First-principles data

Crystal, Symmetry, Method, Result
Ag₂NdSi₂(112) slab, "I4/mmm, no. 139", r2SCAN meta-GGA, surface energy 1.18 J/m2
Ir₃Si₅, "P2₁/c, no. 14", Boltzmann equation in r2SCAN, "share of the lattice thermal conductivity that is tunnelling between modes at 300 K by the Boltzmann equation in r2SCAN 4.31 %; mean width of the phonons, as a share of their frequency, at 300 K by the Boltzmann equation in r2SCAN 0.80 %"
Al₃Ho₄Li, "I4/mmm, no. 139", DFT (PBEsol), resistivity at 300 K of a square wire 8 nm wide 63.9 μΩ cm
BiIO₄, "Pca2₁, no. 29", DD-r2SCANH with spin-orbit coupling, excess of the least direct gap over the band gap by DD-r2SCANH 0.25 eV
ZrGa2, Cmmm, r2SCAN meta-GGA, plasma energy in r2SCAN 4.20 eV; resistivity at 300 K of a square wire 8 nm wide in r2SCAN 30.8 μΩ cm; phonon-limited resistivity at 77 K by Ziman's formula 3.22 μΩ cm; Drude lifetime of the electrons at 300 K in r2SCAN 13.4 fs; rise of the phonon-limited resistivity with temperature at 300 K in r2SCAN 0.362 % per K; ratio of the highest to the lowest resistivity by direction in r2SCAN 1.74
PrMo2Si2C, P4/mmm, r2SCAN meta-GGA, "resistivity at 300 K of a square wire 8 nm wide in r2SCAN, with any correction for spin-orbit coupling 65.8 μΩ cm; Drude lifetime of the electrons at 300 K in r2SCAN, with any correction for spin-orbit coupling 6.1 fs; phonon-limited resistivity at 77 K by Ziman's formula in r2SCAN, with any correction for spin-orbit coupling 7.03 μΩ cm; plasma energy in r2SCAN, with any correction for spin-orbit coupling 3.90 eV; rise of the phonon-limited resistivity with temperature at 300 K in r2SCAN, with any correction for spin-orbit coupling 0.395 % per K; ratio of the highest to the lowest resistivity by direction 1.12"
MnO₆Si₂Zn(010) slab, "C2/c, no. 15", r2SCAN+U, surface energy 0.87 J/m2
AlIr₂Ti, "I4/mmm, no. 139", r2SCAN meta-GGA, density 13.39 g/cm³; energy above competing phases -58 meV/atom; cohesive energy 6.71 eV/atom; states at Fermi level 0.22 per eV per atom
Heusler HfInPd₂, -, r2SCAN meta-GGA, density 12.02 g/cm³; energy above competing phases -25 meV/atom; cohesive energy 4.99 eV/atom; states at Fermi level 0.55 per eV per atom
AuSiTh, "P6̄m2, no. 187", anisotropic Eliashberg theory in r2SCAN, superconducting temperature by anisotropic Eliashberg theory in r2SCAN 6.2 K
Cu₂MgS₃SeSi, "Pmn2₁, no. 31", r2SCAN meta-GGA, volume 19.4 Å³/atom
Co₃Fe₂Si, "Cmmm, no. 65", r2SCAN meta-GGA, largest atomic moment 3.11 μB; magnetisation 1.86 T; size of the spin polarisation at Fermi level 2 %; lead of parallel spins over the best other order 165 meV per magnetic atom